GaHfV (I4/mmm, #139) by r²SCAN -> theoretical E_gap 0.00 eV
CeGd2O7Ta (Cmcm, #63) by HSE -> theoretical minimum direct energy gap 3.14 eV
CoIrSb6 (C2/m, #12) by r²SCAN -> electric field gradient Vzz at Co -2.00 ×10²¹ V/m², EFG asymmetry parameter η at the Co site 0.44, magnitude of e²qQ/h at the Co site 20.3 MHz, highest nuclear quadrupole resonance frequency of cobalt 4.26 MHz
Mg4P2O (I4/mmm) by r²SCAN+SOC -> energy separation of the spin-split valence bands 0.00 meV, valence-band spin-splitting constant 0.00 eV Å, conduction-band spin splitting Δc 0.00 meV, linear spin-splitting coefficient of the conduction band 0.00 eV Å
MgMn3O8Ti (C2/m, #12) by HSE -> theoretical E_gap 2.38 eV
HfO5Y2 (Pnma, #62) by r²SCAN -> mean Bader basin volume V_Bader of Y 12.8 Å³, mean Bader basin volume V_Bader of Hf 10.2 Å³, mean Bader basin volume V_Bader of O 14.8 Å³
bastnäsite-(Ce) (cerium fluorocarbonate) by HSE -> theoretical minimum direct energy gap 4.63 eV
V2MnFeIr2Al2 (P-4m2) by r²SCAN -> Bader partial charge averaged over V sites 1.17 e, Bader partial charge averaged over Mn sites -0.35 e, Bader partial charge averaged over Fe sites -0.41 e, Bader partial charge averaged over Ir sites -2.86 e, Bader partial charge averaged over Al sites 2.06 e
B2Rh5Ti2Zn (P4/mbm, #127) by r²SCAN -> DOS(EF) 0.24 per eV per atom
CoSe4V2 (C2/m, #12) by r²SCAN -> elastic constant C11 117 GPa, elastic constant C12 31.3 GPa, elastic constant C13 41.6 GPa, elastic constant C22 143 GPa, elastic constant C23 54.5 GPa, elastic constant C33 127 GPa
rubidium triborate (P212121, #19) by r²SCAN -> dE_g/dP 320 meV/GPa, theoretical band gap volume deformation potential -6.45 eV, theoretical dE_g^dir/d ln V -6.45 eV, bulk modulus of elasticity 20.2 GPa
GaIn4Mg (Pmmm, #47) by r²SCAN -> unscreened Drude ħω_p 8.02 eV, lowest of the three principal unscreened plasma energies 7.01 eV, lowest plasmon energy 11.55 eV, plasmonic quality factor −ε1/ε2 at 633 nm 1.9, percentage of solar radiation absorbed by an opaque slab 13 %, VLT (10 nm film) 13 %
CdHo4Rh (F-43m, #216) by r²SCAN -> electron population outside the atomic regions per formula unit 0.04
FePd8Pt2 (C2/m, #12) by r²SCAN+SOC -> magnetocrystalline anisotropy K 0.88 MJ/m³, MAE 0.90 meV per magnetic atom, magnetocrystalline anisotropy field μ₀H_A 4.7 T, dimensionless magnetic hardness (κ) 2.22, BH_max limit 45 kJ/m³, spin contribution to the magnetization 0.48 T
Cr3Cu2MnSe8 (R-3m, #166) by r²SCAN (remark: metallic, and in good metals electrons carry most of the heat) -> Pugh's ratio B/G 2.58, longitudinal acoustic velocity 4.54 km/s, shear sound velocity 2.30 km/s, mean acoustic wave velocity 2.58 km/s, Debye temperature θD 282 K, κph,min 0.69 W m-1 K-1
Rb2USe2S2 (Immm) by r²SCAN+rVV10 -> average volume per atom 31.3 Å³ per atom
NaYTe4O10 (P42/nbc) by r²SCAN -> splitting of the top two valence bands 0.00 eV
As5GeSc6 (C2/m, #12) by r²SCAN -> Sc–As nearest-neighbor distance 2.73 Å, Sc–Ge nearest-neighbor distance 2.75 Å
CuFeGa2Rh4 (P4/mmm, #123) by r²SCAN -> average volume per atom 13.2 Å³ per atom
Co3SiTa2 (P63/mmc, #194) by r²SCAN -> average volume per atom 12.5 Å³ per atom
Y5ON4 (Immm) by r²SCAN -> compression modulus 168 GPa
K3NaO8Ru2 (C2/c, #15) by r²SCAN -> elastic constant C46 -3.2 GPa
HfIrMgZn (F-43m, #216) by r²SCAN -> average volume per atom 16.5 Å³ per atom
GeNRhSr (P4/nmm, #129) by r²SCAN -> Drude plasma frequency 1.97 eV, Fermi velocity vF (rms) 4.64 ×10⁵ m/s, ρ·λ 64.5 ×10⁻¹⁶ Ω m², minimum plasma energy ħω_p 1.21 eV, maximum plasma frequency 2.25 eV, ρ0λ along the best axis 52.0 ×10⁻¹⁶ Ω m²